DFT-r2SCAN predicts that NiMn<sub>2</sub>S<sub>4</sub> (Fd-3m) has a total magnetic moment per atom of 0.86 μB per atom.
r2SCAN+U gives ScV<sub>2</sub>O<sub>4</sub> (I4<sub>1</sub>/amd) a total magnetic moment per atom of 0.00 μB per atom.
DFT-r2SCAN predicts that rutile-type zinc fluoride has a total magnetic moment per atom of 0.00 μB per atom.
DFT (LDA) predicts that Mo3Ir (Pm-3n) has a total magnetic moment per atom of 0.00 μB per atom.